We ran r2SCAN meta-GGA on Lu3Hf2N4 (C2/m) and found that its shear modulus is 128 GPa and its modulus of elasticity is 311 GPa.

When the neutral Fe vacancy in Li₂Fe₃Ir₈Al₃ (Pm3̄m) (Fe-rich limit) is calculated with r2SCAN meta-GGA, the energy of formation is 3.07 eV.

When ReBr4 (C2/m) is calculated with r²SCAN+rVV10, the bulk modulus B0 is 22 GPa.

We ran r²SCAN+rVV10 on CaIr₂B₂ (Fddd) and found that its formation energy per atom is -0.76 eV atom⁻¹.